Q: What does BEEF-vdW give for AgHgSCl in #51?
A: The incompressibility is 20 GPa.

Q: What does PET-OMat-S (machine-learned potential) give for intermetallic Ag12InAu3 in #229?
A: The incompressibility is 97 GPa.

Task: estimate the HSE06 hybrid DFT result for CoB (cobalt boride) in #62.
Answer: incompressibility 343 GPa

Q: What does optB88-vdW give for intermetallic HfPd9Bi2 in #123?
A: The density of states within about 0.4 eV of the Fermi energy is 0.483 states/eV per atom.